Calculated properties

orthorhombic CsKAs2P in Fmmm, No. 69
functional: r²SCAN with spin–orbit coupling
r2SCAN gap with the coupling: 0.65 eV